Cs<sub>4</sub>AgAuPAs (Cm, No. 8) by PBEsol -> ΔE<sub>f</sub> -0.42 eV/atom